BiAlH6 (space group Fm-3m, #225); GGA-PBEsol; cell parameter a: 7.686 Å; density: 3.541 g cm⁻³; average nearest-neighbor distance: 1.797 Å
MnCo (space group Pm-3m, #221), (111)-plane biaxial strain: +3%; GGA-PBEsol; cell parameter a: 2.851 Å; density: 8.169 g cm⁻³; average nearest-neighbor distance: 2.395 Å; minimum first-shell distance around Mn: 2.395 Å; distance from Mn to its farthest first-shell neighbor: 2.494 Å; (111) out-of-plane strain: -1.555 %